compound  case  functional  remark  result
a-SiO2 slab with 4.1 surface OH per nm²  reaction acetone → C3H6O* (in which the surface's O-Si bond parts), 1.45 nm² periodic slab model  optB88-vdW//r2SCAN+rVV10  r2SCAN+rVV10 missed its lab check on barriers; one patch of a glass that a learned potential made; the slab has a lower form  reaction barrier from the adsorbed state 2.06 eV; transition-state energy referenced to the reactants at infinite separation 0.77 eV
amorphous Si3N4 surface terminated with 4.3 NH2 and 4.3 NH per nm²  etch step (*N)2SiF2 + H2O(g) → (*N)SiF2(OH) + *NH (H2O breaking the Si-N back bond; once the site has reacted with 1 HF), at the Si atom initially bonded to two F (1.59, 1.61 Å) and two N (1.73, 1.75 Å), 1.73 Å bond cleaved, 1.16 nm² surface cell  rev-vdW-DF2//r2SCAN+rVV10  r2SCAN+rVV10 missed its lab check on barriers; its edge-sharing tetrahedra may be unusually reactive; one patch of a glass that a learned potential made; one site of one small amorphous model; the surface is metastable, as it has a lower form  activation energy Ea with respect to the adsorbed reactant state 1.55 eV; ΔE‡ measured from the separated reactants 1.13 eV; ΔE‡_rev 0.41 eV
Ta2O5 (amorphous)  reaction Ta-O + NH3 → Ta-NH2 + H-O of one molecule with one Ta-O bond, single reaction site picked for a low TS: breaking bond 2.04 Å, first shell of attacked Ta 6 O, first shell of leaving O 2 Ta, angle at leaving atom 159°  r2SCAN+rVV10  barely checked against measurements; a learned potential made the glass; other bonds change too; probably about 0.2 eV too low, to judge by coupled cluster on molecules; the search is unsure in glasses with a metal; the attacked bond doesn't fully break; a higher saddle may lie on the way  barrier to reaction from the molecule's energetically most favourable state beside the bond 0.74 eV
AlN(0001), with NH2 on three in four of the top Al atoms and NH3 on the rest  reaction N-H* + Ru(acac)3 → N-Ru(acac)2* + Hacac (Ru(acac)3 = tris(acetylacetonato)ruthenium), 1.00 nm² cell  HSE06-D3(BJ)//r2SCAN+rVV10  r2SCAN+rVV10 missed its lab check on barriers; a higher saddle may lie on the way; crowded by its periodic images; the polar slab has an unscreened field  reaction barrier from the adsorbed state 1.44 eV; transition-state energy referenced to the reactants at infinite separation 0.50 eV